{"compound": "an isolated pair of neutral Se and Sb atoms", "system": "lowest electronic state found, relative to the separate atoms", "method": "scalar-relativistic LDA", "remark": "not checked against measurements", "V(r = 0.7 Å) [eV]": 847.8, "V(r = 0.8 Å) [eV]": 515.7, "V(r = 0.9 Å) [eV]": 314.4, "V(r = 1 Å) [eV]": 195.9, "V(r = 1.1 Å) [eV]": 125.3, "V(r = 1.2 Å) [eV]": 81.42}
{"compound": "Langmuir–Hinshelwood step cyclo[CCH2CH2CHCHCH2CH2CH](a) + O(a) → cyclo[CCCH2CH2CHCHCH2CH2](a) + OH(a) over Ru(0001)", "method": "rev-vdW-DF2", "remark": "this method missed its lab check", "transition-state energy relative to the separately adsorbed reactants [eV]": 1.12}
{"compound": "amorphous SiO2 with 4.1 OH/nm²", "system": "bis(cyclopentadienyl)dimethylhafnium adsorbed on a full inhibitor layer of bis(dimethylamino)dimethylsilane (bound by SiMe2(NMe2)2 + H* → SiC4H12N* + C2H7N; 2.1 per nm²), 1.45 nm² surface unit cell", "method": "ωB97M-V//r2SCAN+rVV10", "remark": "not checked against measurements; one patch of a glass that a learned potential made; the slab has a lower form", "non-dissociative adsorption energy (negative if bound) [eV]": -0.96}
{"compound": "Ir(111) with 1.0×10¹⁴ Br/cm² on its terrace", "system": "etch step *Ir + *Br → IrBr(g) (the Ir is an adatom, and takes Br from the terrace), surface unit cell of 1.02 nm²", "method": "r2SCAN+rVV10", "iridium-bromine distance in the transition-state geometry, for the bond that forms [Å]": 3.22, "r‡(Ir-Br), shorter of two cleaved bonds [Å]": 2.87, "Ir–Br distance at the saddle point, longer of two bonds broken by the reaction [Å]": 3.40, "ν_imag of the transition state (lower bound) [1/cm]": 67}
{"compound": "gas-phase oxidative addition Mo(CH2CHCH2)Cp(CO) + CH3CH2I → Mo(CH2CHCH2)(C2H5)CpI(CO)", "method": "ωB97M-V//ωB97X-D3(BJ)", "remark": "this method missed its lab check on transition metals' reaction enthalpies", "enthalpy of reaction at 298 K [kJ/mol]": -101.7, "reaction Gibbs free energy (T = 100 °C, p = 1 bar) [kJ/mol]": -26.7, "reaction Gibbs free energy (T = 200 °C, p = 1 bar) [kJ/mol]": -6.6, "reaction Gibbs free energy (T = 300 °C, p = 1 bar) [kJ/mol]": 13.4, "reaction Gibbs free energy (T = 400 °C, p = 1 bar) [kJ/mol]": 33.2}
{"compound": "process CH3C(O)OOH + GeH4 → CH3COOH + GeH3(OH) in the aqueous phase", "system": "1 M undissociated species in pure water, implicit solvent only", "method": "ωB97M-V/SMD//B3LYP-D4", "remark": "checked against only a few measurements", "Gibbs free energy of reaction at 25 °C [kJ/mol]": -359.3, "Eel(products) − Eel(reactants) [kJ/mol]": -366.9}
{"compound": "acac-release step SiHOC(CH3)(CHC(CH3)(O))* ⟶ acac* + SiH* at the Mo(110) surface", "system": "acac: acetylacetonate", "method": "harmonic transition-state theory on r2SCAN+rVV10//rev-vdW-DF2", "remark": "the same calculation in rev-vdW-DF2 missed its lab check on barriers", "log10 kf(200 °C) in s⁻¹": 12.3, "log10 kf(300 °C) in s⁻¹": 12.4, "log10 kf(400 °C) in s⁻¹": 12.5, "log10(k_rev/s⁻¹) at 300 °C, per site at unit coverages": 4.5}
{"compound": "monoclinic HfO2(001) on amorphous SiO2", "system": "O atom (bonded to 1 Si at 1.64 Å and 2 Hf at 2.15 to 2.19 Å; 2.4 Å from the defect's centre; 0.2 Å into the amorphous SiO2 from the interface) at an O vacancy (charge -1; spin moment 1 μB; 0.5 Å into the monoclinic HfO2 from the interface) in a stack", "method": "PBEsol ΔSCF on HSE06 geometries", "remark": "atoms' shifts narrowly missed their lab check; one small model of the interface; includes this model's interface dipole", "initial-state contribution to the O 1s core-level shift relative to the average line inside defect-free monoclinic HfO2 [eV]": -0.15, "final-state contribution to the O 1s core-level shift relative to the average line inside defect-free monoclinic HfO2 [eV]": 0.58}
{"compound": "one In atom on free-standing monolayer 1H-TaS2 with one S vacancy in the upper face", "system": "where it lands from above, in a periodic sheet of 47 atoms", "method": "rev-vdW-DF2", "work function Φ from the vacuum level on the atom's side [eV]": 5.34}
{"compound": "amorphous InGaZnO4", "system": "In atom (bonded to 6 O; 3.15 Å from the defect) at interstitial H (charge +1; as a hydroxyl; nearest metals Ga at 2.4 Å, Zn at 2.5 Å, Zn at 2.7 Å, Zn at 2.8 Å and Ga at 3.0 Å)", "method": "r2SCAN", "remark": "not checked against measurements; a learned potential made the glass; without the cell's charged background, about 0.2 eV higher per unit of positive charge; with the core hole its sign may differ", "In 1s XPS binding energy shift (initial-state approximation) referenced to the mean of all In sites in the defect-free film [eV]": 0.28, "initial-state In 1s core-level shift (CLS) from the same atom's binding energy in the pristine structure [eV]": 0.09}
{"compound": "the reaction CHNH2* → NH2* + CH* on Mo/N-terminated β-Mo2N(001)", "method": "optB88-vdW//rev-vdW-DF2", "remark": "not checked against measurements", "reaction energy E_rxn, non-interacting separate adsorbates [eV]": -1.21}
{"compound": "an O vacancy with 2 La in place of 2 Hf beside it near the interface of amorphous HfO2 on amorphous In2O3", "system": "2.0 Å into the amorphous HfO2 from interface 1", "method": "HSE06", "remark": "one site in one model; a lower structure may be missing; a hybrid's energy for a metal is a doubtful reference; not checked against measurements", "passivation reaction energy (negative if exothermic) exchanging atoms with double hcp La and hcp Hf (Fermi level at mid-gap of amorphous In2O3) [eV]": 4.77}
{"compound": "SiH3/Co(0001)", "system": "0.85 nm² surface supercell", "method": "r2SCAN+rVV10//rev-vdW-DF2", "remark": "not checked against measurements", "integral formation energy per adsorbate at 1.2 nm⁻², SiH4(g)/H2(g) references [eV]": -1.66, "integral formation energy per adsorbate at 2.4 nm⁻², SiH4(g)/H2(g) references [eV]": -1.60}
{"compound": "Mo-O scission by HO2⁻(aq) (no O-O scission in the anion, MoO3 modeled as the cluster MoO2(OH)-OMoO2OH)", "system": "3 extra explicit H2O, [etchant] = 1 M, incoming ligand coordinates to the metal first", "method": "PBE0-D3(BJ)/SMD//B3LYP-D4", "remark": "this method missed its lab check; the vibrations don't confirm a saddle; the metal has fewer neighbors than in many solids, so may react far more easily than its film; the metal may hold too few waters; ωB97M-V's barriers on metals are below measured ones; forms with a further bridge, which can be much lower, were left out", "Gibbs free energy barrier at 25 °C (largest rise from the reactants or any preceding minimum) [kJ/mol]": 58.0, "log10 k (Eyring, per bond, k in s⁻¹, 25 °C, 1 M etchant)": 2.6}
{"compound": "K3Hg11", "space_group": "Immm", "system": "r2SCAN-relaxed structure, a < b < c", "method": "PBEsol", "areal ballistic conductance for transport normal to the (111) plane [×10¹⁵ S/m²]": 0.277}
{"compound": "amorphous phase of In-Ga-Zn-O with 2:3:1 cation stoichiometry", "system": "Ga atom (bonded to 4 O at 1.80 to 1.90 Å) (the higher in coupling of 2 such), quenched, defect-free, sample ID 1", "method": "HSE06 on r2SCAN geometries", "remark": "such values missed their lab check; a learned potential made the glass", "quadrupole interaction constant C_Q of the ⁷¹Ga nucleus [MHz]": -18.3}